Calculated properties

Task: estimate the r2SCAN result for Hf₂InN in R3m.
Answer: ab-plane electron-phonon resistivity at room temperature 19.52 uOhm cm, phonon contribution to the c-axis resistivity at room temperature 46.29 uOhm cm, EPC constant λ 0.352 and conduction-electron mean free path at room temperature 7.234 nm

Q: What does r2SCAN give for YAu₄Ag₂ in I4/mmm?
A: The ab-plane electron-phonon resistivity at room temperature is 25.30 uOhm cm, the phonon contribution to the c-axis resistivity at room temperature is 27.58 uOhm cm, the EPC constant λ is 0.540 and the conduction-electron mean free path at room temperature is 5.981 nm.

Q: What does PBEsol give for BaZnSi in P6̄m2 (remark: doubtful)?
A: The ab-plane electron-phonon resistivity at room temperature is 90.09 uOhm cm, the phonon contribution to the c-axis resistivity at room temperature is 435.2 uOhm cm, the EPC constant λ is 0.377 and the conduction-electron mean free path at room temperature is 8.503 nm.

Q: What does r2SCAN give for Zn₃AlO₄ in I4̄2m?
A: The ab-plane electron-phonon resistivity at room temperature is 32.24 uOhm cm, the phonon contribution to the c-axis resistivity at room temperature is 33.61 uOhm cm, the EPC constant λ is 0.456 and the conduction-electron mean free path at room temperature is 8.157 nm.

Q: What does PBEsol give for BaYSb in P4/nmm (on the lattice of BaCaSb) (remark: doubtful)?
A: The ab-plane electron-phonon resistivity at room temperature is 208.7 uOhm cm, the phonon contribution to the c-axis resistivity at room temperature is 194.6 uOhm cm, the EPC constant λ is 0.765 and the conduction-electron mean free path at room temperature is 1.581 nm.

Task: estimate the r2SCAN result for RhCu₅ in P4/mmm (on the lattice of AuCu5).
Answer: ab-plane electron-phonon resistivity at room temperature 10.61 uOhm cm, phonon contribution to the c-axis resistivity at room temperature 14.93 uOhm cm, EPC constant λ 0.317 and conduction-electron mean free path at room temperature 9.563 nm

Task: estimate the r2SCAN result for MgZrRuAg in P4mm (on the lattice of MgZrRuRh).
Answer: ab-plane electron-phonon resistivity at room temperature 20.20 uOhm cm, phonon contribution to the c-axis resistivity at room temperature 20.12 uOhm cm, EPC constant λ 0.329 and conduction-electron mean free path at room temperature 7.559 nm

Q: What does PBEsol give for Ti₂Ge in P6̄2m?
A: The ab-plane electron-phonon resistivity at room temperature is 83.60 uOhm cm, the phonon contribution to the c-axis resistivity at room temperature is 15.31 uOhm cm, the EPC constant λ is 0.171 and the conduction-electron mean free path at room temperature is 7.176 nm.

Q: What does r2SCAN give for Nb2ZrTiN4 in P3m1 (on the lattice of Hf2ZrTiN4)?
A: The ab-plane electron-phonon resistivity at room temperature is 79.06 uOhm cm, the phonon contribution to the c-axis resistivity at room temperature is 46.03 uOhm cm, the EPC constant λ is 0.330 and the conduction-electron mean free path at room temperature is 5.041 nm.

Q: What does r2SCAN give for Zr₆CoSe₂ in P6̄2m?
A: The ab-plane electron-phonon resistivity at room temperature is 126.3 uOhm cm, the phonon contribution to the c-axis resistivity at room temperature is 19.21 uOhm cm, the EPC constant λ is 0.356 and the conduction-electron mean free path at room temperature is 4.714 nm.

Q: What does r2SCAN give for Ti3B2 in P4/mbm?
A: The ab-plane electron-phonon resistivity at room temperature is 48.10 uOhm cm, the phonon contribution to the c-axis resistivity at room temperature is 52.24 uOhm cm, the EPC constant λ is 0.769 and the conduction-electron mean free path at room temperature is 1.831 nm.

Q: What does PBEsol give for VPd2Zn in P4/mmm (on the lattice of VPd2Au)?
A: The ab-plane electron-phonon resistivity at room temperature is 23.88 uOhm cm, the phonon contribution to the c-axis resistivity at room temperature is 16.15 uOhm cm and the conduction-electron mean free path at room temperature is 7.109 nm.

Task: estimate the r2SCAN result for Mo2Al in I4/mcm.
Answer: ab-plane electron-phonon resistivity at room temperature 93.93 uOhm cm, phonon contribution to the c-axis resistivity at room temperature 35.43 uOhm cm, EPC constant λ 0.754 and conduction-electron mean free path at room temperature 2.159 nm

Q: What does PBEsol give for Ti₃C₂ in P3̄m1?
A: The ab-plane electron-phonon resistivity at room temperature is 25.59 uOhm cm, the phonon contribution to the c-axis resistivity at room temperature is 66.81 uOhm cm, the EPC constant λ is 0.327 and the conduction-electron mean free path at room temperature is 6.162 nm.

Task: estimate the PBEsol result for BaCa in P63/mmc (on the lattice of BaSr) (remark: doubtful).
Answer: ab-plane electron-phonon resistivity at room temperature 64.03 uOhm cm, phonon contribution to the c-axis resistivity at room temperature 66.33 uOhm cm, EPC constant λ 0.256 and conduction-electron mean free path at room temperature 5.161 nm

Task: estimate the PBEsol result for BaZn2InSn in I-4m2 (on the lattice of BaAu2InSn).
Answer: ab-plane electron-phonon resistivity at room temperature 17.57 uOhm cm, phonon contribution to the c-axis resistivity at room temperature 47.08 uOhm cm, EPC constant λ 0.466 and conduction-electron mean free path at room temperature 7.573 nm

Task: estimate the r2SCAN result for Y₂SiS in I4₁/amd (remark: doubtful).
Answer: ab-plane electron-phonon resistivity at room temperature 33.57 uOhm cm, phonon contribution to the c-axis resistivity at room temperature 31.68 uOhm cm, EPC constant λ 0.121 and conduction-electron mean free path at room temperature 18.93 nm

Task: estimate the r2SCAN result for Ca2AgY in P4mm (on the lattice of Ca2MgY).
Answer: ab-plane electron-phonon resistivity at room temperature 49.78 uOhm cm, phonon contribution to the c-axis resistivity at room temperature 32.38 uOhm cm and conduction-electron mean free path at room temperature 5.219 nm

Task: estimate the r2SCAN result for YPd₅Te in P4/mmm.
Answer: ab-plane electron-phonon resistivity at room temperature 36.87 uOhm cm, phonon contribution to the c-axis resistivity at room temperature 33.90 uOhm cm, EPC constant λ 0.226 and conduction-electron mean free path at room temperature 8.315 nm

Q: What does PBEsol give for HfVSi in P4/nmm?
A: The ab-plane electron-phonon resistivity at room temperature is 14.02 uOhm cm, the phonon contribution to the c-axis resistivity at room temperature is 30.16 uOhm cm, the EPC constant λ is 0.227 and the conduction-electron mean free path at room temperature is 9.838 nm.

Task: estimate the r2SCAN result for Ti₃RuAl₃Sn₂ in P6̄2m.
Answer: ab-plane electron-phonon resistivity at room temperature 98.37 uOhm cm, phonon contribution to the c-axis resistivity at room temperature 120.6 uOhm cm, EPC constant λ 0.436 and conduction-electron mean free path at room temperature 2.783 nm

Task: estimate the r2SCAN result for Mg₂Sc₂Au₂AgZn in P4̄m2.
Answer: ab-plane electron-phonon resistivity at room temperature 19.44 uOhm cm, phonon contribution to the c-axis resistivity at room temperature 20.10 uOhm cm, EPC constant λ 0.418 and conduction-electron mean free path at room temperature 6.339 nm

Task: estimate the r2SCAN result for ScNiGa₅ in P4/mmm.
Answer: ab-plane electron-phonon resistivity at room temperature 11.32 uOhm cm, phonon contribution to the c-axis resistivity at room temperature 27.95 uOhm cm, EPC constant λ 0.399 and conduction-electron mean free path at room temperature 9.152 nm

Q: What does r2SCAN give for CaPdIn₅ in P4/mmm?
A: The ab-plane electron-phonon resistivity at room temperature is 12.06 uOhm cm, the phonon contribution to the c-axis resistivity at room temperature is 17.69 uOhm cm, the EPC constant λ is 0.390 and the conduction-electron mean free path at room temperature is 11.51 nm.

Q: What does PBEsol give for Hf3CN2 in P-62m (on the lattice of Nb3CN2)?
A: The ab-plane electron-phonon resistivity at room temperature is 48.15 uOhm cm, the phonon contribution to the c-axis resistivity at room temperature is 29.55 uOhm cm, the EPC constant λ is 0.902 and the conduction-electron mean free path at room temperature is 2.337 nm.

Task: estimate the PBEsol result for Mo in Im-3m (+1.6% biaxial strain in the (111) plane, other dimensions held).
Answer: ab-plane electron-phonon resistivity at room temperature 6.003 uOhm cm, phonon contribution to the c-axis resistivity at room temperature 5.974 uOhm cm, EPC constant λ 0.446 and conduction-electron mean free path at room temperature 11.82 nm
As measured, Mo (bcc, Im-3m) has an electron–phonon coupling constant of 0.41 (by McMillan's formula, Coulomb pseudopotential taken as 0.13). As measured, unstrained Mo (bcc, Im-3m) has a resistivity of 5.2 μΩ cm (273 K) and a resistivity of 5 μΩ cm (298 K).

Q: What does r2SCAN give for TaW₄ in I4/mmm?
A: The ab-plane electron-phonon resistivity at room temperature is 4.470 uOhm cm, the phonon contribution to the c-axis resistivity at room temperature is 5.119 uOhm cm, the EPC constant λ is 0.155 and the conduction-electron mean free path at room temperature is 30.71 nm.
As measured, Ta0.2W0.8 (alloy, Im-3m) has a resistivity of 10.5 μΩ cm (polycrystal, powder metallurgy, read from smoothed curve).

Task: estimate the r2SCAN result for TiRhZn in P4mm.
Answer: ab-plane electron-phonon resistivity at room temperature 39.08 uOhm cm, phonon contribution to the c-axis resistivity at room temperature 315.8 uOhm cm, EPC constant λ 0.392 and conduction-electron mean free path at room temperature 7.508 nm

Q: What does r2SCAN give for Zr₄Sn₂CN in P3̄m1?
A: The ab-plane electron-phonon resistivity at room temperature is 15.42 uOhm cm, the phonon contribution to the c-axis resistivity at room temperature is 54.74 uOhm cm, the EPC constant λ is 0.434 and the conduction-electron mean free path at room temperature is 7.389 nm.

Task: estimate the r2SCAN result for W₂RuCuAl₈ in P312 (remark: doubtful).
Answer: ab-plane electron-phonon resistivity at room temperature 199.4 uOhm cm, phonon contribution to the c-axis resistivity at room temperature 266.1 uOhm cm, EPC constant λ 1.616 and conduction-electron mean free path at room temperature 0.994 nm

Q: What does r2SCAN give for Ir₅Rh in P4/mmm?
A: The ab-plane electron-phonon resistivity at room temperature is 5.376 uOhm cm, the phonon contribution to the c-axis resistivity at room temperature is 6.154 uOhm cm, the EPC constant λ is 0.418 and the conduction-electron mean free path at room temperature is 7.896 nm.

Task: estimate the PBEsol result for Sr₃YAl₈ in P3m1 (on the lattice of Ca3YAl8).
Answer: ab-plane electron-phonon resistivity at room temperature 28.77 uOhm cm, phonon contribution to the c-axis resistivity at room temperature 27.50 uOhm cm, EPC constant λ 0.383 and conduction-electron mean free path at room temperature 6.358 nm